DFT results

Crystal & Case & Method & Remark & Result \\
\hline
elementary step CCHCHCHCCC* → CCHCHCHC* + C2* on RuAl(110) with mixed Al/Ru termination & - & RPBE//rev-vdW-DF2 & - & E$_a$ from the adsorbed reactant 0.73 eV \\
the reaction CH3CCH2N(CH3)CH3* → N(CH3)2* + CH3CCH2* on Al-terminated NiAl(100) & - & rev-vdW-DF2 & this method missed its lab check & E$_a$ from the adsorbed reactant 0.77 eV \\
the reaction SiCl2CH2CHCH2* → SiClCH2CHCH2* + Cl* on Co/Si-terminated CoSi2(110) & - & r2SCAN+rVV10//rev-vdW-DF2 & the same calculation in rev-vdW-DF2 missed its lab check & E$_a$ from the adsorbed reactant 0.13 eV \\
the reaction IrCl3* → IrCl2* + Cl* on Ir(111) precovered with 7.8 Si per nm² & 1.03 nm² cell & RPBE//rev-vdW-DF2 & the surface itself rearranges; a pose with a barely broken bond is lower; an adsorbed state may be short-lived; it may split as it lands & E$_a$ from the adsorbed reactant 0.05 eV \\
elementary step NH$_3$* → NH$_2$* + H* on Ru(10$\bar{1}$5) precovered with 1.8 cyclopentadienyl groups per nm² & surface cell area 1.69 nm² & rev-vdW-DF2 & this method missed its lab check on clean surfaces' barriers & E$_a$ from the adsorbed reactant 0.84 eV; reverse activation barrier from the separately adsorbed products 1.54 eV \\
the reaction RhCl(CO)2* → RhCl(CO)* + CO* on Si-terminated MnP-type RhSi(011) (axes b < a < c) precovered with 12.6 H per nm² & 1.58 nm² cell & rev-vdW-DF2 & this method missed its lab check on clean surfaces' barriers; the layer rearranges into a higher form than its reference, and a lower one may exist; it may split as it lands; the barrier may be too high, as the path starts above the reactants' lowest state; the saddle has no imaginary mode on a rigid slab & E$_a$ from the adsorbed reactant 1.35 eV \\
the reaction Ti(CH3)Cp2* → Ti(CH3)(Cp)* + (Cp)* on Si-terminated C49-TiSi2(021) (axes a < c < b) & - & optB88-vdW//rev-vdW-DF2 & the same calculation in rev-vdW-DF2 missed its lab check; DFT didn't follow the whole path & E$_a$ from the adsorbed reactant 0.99 eV \\
Al(acac)(CH$_3$)* = Al(CH$_3$)* + acac* on Ni$_2$Al$_3$(10$\bar{1}$1) (Al-terminated) & acac: acetylacetonate & RPBE//rev-vdW-DF2 & the barrier may be too low, as DFT didn't follow the whole path; DFT didn't follow the whole path & E$_a$ from the adsorbed reactant 0.86 eV \\